First-principles data

AlCdAsS in R3m by PBEsol -> elastic stiffness c13 41.74 GPa, elastic stiffness c33 124.1 GPa, elastic stiffness c44 23.90 GPa, Poisson's ratio from the Hill-averaged bulk and shear moduli 0.316, longitudinal acoustic velocity (polycrystalline average) 4.898 km/s, aggregate shear-wave velocity VS 2.541 km/s
NaGeP in P3m1 by PBEsol -> elastic stiffness c13 15.62 GPa, elastic stiffness c33 60.92 GPa, elastic stiffness c44 15.08 GPa, Poisson's ratio from the Hill-averaged bulk and shear moduli 0.239, longitudinal acoustic velocity (polycrystalline average) 4.849 km/s, aggregate shear-wave velocity VS 2.840 km/s
SnCaSe₂ in R3̄m by PBEsol -> elastic stiffness c13 40.90 GPa, elastic stiffness c33 84.68 GPa, elastic stiffness c44 44.10 GPa, Poisson's ratio from the Hill-averaged bulk and shear moduli 0.263, longitudinal acoustic velocity (polycrystalline average) 4.318 km/s, aggregate shear-wave velocity VS 2.450 km/s
Au₂RhRu in I4̄m2 by LDA -> elastic stiffness c13 213.7 GPa, elastic stiffness c33 336.0 GPa, elastic stiffness c44 83.69 GPa, Poisson's ratio from the Hill-averaged bulk and shear moduli 0.373, longitudinal acoustic velocity (polycrystalline average) 4.551 km/s, aggregate shear-wave velocity VS 2.045 km/s
Pd₄Zr₃As₄ in I4̄2m by PBEsol -> elastic stiffness c13 102.5 GPa, elastic stiffness c33 157.1 GPa, elastic stiffness c44 49.22 GPa, Poisson's ratio from the Hill-averaged bulk and shear moduli 0.355, longitudinal acoustic velocity (polycrystalline average) 4.742 km/s, aggregate shear-wave velocity VS 2.249 km/s
Ag2CdI4 in P-42m by PBEsol -> elastic stiffness c13 14.54 GPa, elastic stiffness c33 21.31 GPa, elastic stiffness c44 10.10 GPa, Poisson's ratio from the Hill-averaged bulk and shear moduli 0.329, longitudinal acoustic velocity (polycrystalline average) 2.107 km/s, aggregate shear-wave velocity VS 1.063 km/s
CuIr₂Ru in P4/mmm by HSE06 -> elastic stiffness c13 207.3 GPa, elastic stiffness c33 368.6 GPa, elastic stiffness c44 183.0 GPa, Poisson's ratio from the Hill-averaged bulk and shear moduli 0.256, longitudinal acoustic velocity (polycrystalline average) 5.510 km/s, aggregate shear-wave velocity VS 3.155 km/s
CuNaS in P6₃/mmc by HSE06 -> elastic stiffness c13 17.67 GPa, elastic stiffness c33 47.81 GPa, elastic stiffness c44 16.50 GPa, Poisson's ratio from the Hill-averaged bulk and shear moduli 0.272, longitudinal acoustic velocity (polycrystalline average) 4.769 km/s, aggregate shear-wave velocity VS 2.671 km/s
HgCdMgTe₃ in P4̄m2 by PBEsol -> elastic stiffness c13 34.05 GPa, elastic stiffness c33 48.68 GPa, elastic stiffness c44 18.14 GPa, Poisson's ratio from the Hill-averaged bulk and shear moduli 0.350, longitudinal acoustic velocity (polycrystalline average) 3.120 km/s, aggregate shear-wave velocity VS 1.497 km/s
HgMgO₂ in R3̄m by r2SCAN -> elastic stiffness c13 56.15 GPa, elastic stiffness c33 438.2 GPa, elastic stiffness c44 2.60 GPa, Poisson's ratio from the Hill-averaged bulk and shear moduli 0.381
Zn₂Cd₂S₃Se in P3m1 by PBEsol -> elastic stiffness c13 44.77 GPa, elastic stiffness c33 124.0 GPa, elastic stiffness c44 16.48 GPa, Poisson's ratio from the Hill-averaged bulk and shear moduli 0.351, longitudinal acoustic velocity (polycrystalline average) 4.343 km/s, aggregate shear-wave velocity VS 2.080 km/s
Sc₂GeS in R3̄m by PBEsol -> elastic stiffness c13 67.90 GPa, elastic stiffness c33 148.0 GPa, elastic stiffness c44 77.89 GPa, Poisson's ratio from the Hill-averaged bulk and shear moduli 0.299, longitudinal acoustic velocity (polycrystalline average) 5.799 km/s, aggregate shear-wave velocity VS 3.107 km/s